First-principles data

| Crystal | Space group | Functional | Result |
|---|---|---|---|
| C24H24N2O12 | P-1 | r²SCAN+rVV10 | electron DOS effective mass 20 m0; conduction-band effective DOS at 300 K 2.3e+21 cm⁻³; spacing of the two lowest CBs 1.22 eV; m_h 12 m0; DOS effective mass m*_DOS (holes) 9.9 m0; effective density of states in the valence band at 300 K 7.8e+20 cm⁻³ |
| GaYZr | P4/nmm | r2SCAN | Y 4d PDOS at E_F (states/eV/Y atom) 0.59; Zr 4d PDOS at E_F (states/eV/Zr atom) 1.07; Ga 4s PDOS at E_F (states/eV/Ga atom) 0.020; Ga 4p PDOS at E_F (states/eV/Ga atom) 0.45 |
| Mg2Pd21P6 | Fm-3m | r2SCAN | average Bader charge of Mg 1.62 e; average Bader charge of Pd -0.17 e; average Bader charge of P 0.04 e |
| Ga2Ni5Sn | I4/mmm | r2SCAN | real dielectric function ε_1(633 nm) -7.7; imaginary part of the dielectric function at 633 nm 15 |